ωB97M-V/SMD//B3LYP-D4 with no outer waters gives [Ge(C6H4O2)(OH)3]- (solvent: water) (trigonal bipyramidal, singlet, ligand bound by 2 phenolic O; ligand, in any protonation state: catecholate) a lowest Wiberg bond order from Ge to the ligand's phenolic O of 0.50, a highest Wiberg bond order from Ge to the ligand's phenolic O of 0.60, a lowest Wiberg bond order from Ge to hydroxide of 0.64 and a highest Wiberg bond order from Ge to hydroxide of 0.71.